First-principles data

A surface Zr atom (bonded to 5 F and 4 O; 2.1 Å below the surface's top heavy atom; one of 3 alike) of fluorinated m-ZrO2(-111) at a coverage of 18.0 F atoms nm⁻² was studied in r2SCAN+rVV10 (remark: the surface is metastable, as it has a lower form), where its shortest bond length Zr-F equals 1.90 Å, its longest bond length Zr-F equals 2.37 Å, its shortest bond length Zr-O equals 2.16 Å and its longest bond length Zr-O equals 2.56 Å.